Calculated properties

With vdW-DF2, we obtain for an Ag substitutional on Mg in MgIrZn2 intermetallic [I-4m2] (1 in every 9 substituted) a density of electronic states g(E) within roughly 0.4 eV on either side of the Fermi level of 0.422 states/eV per atom.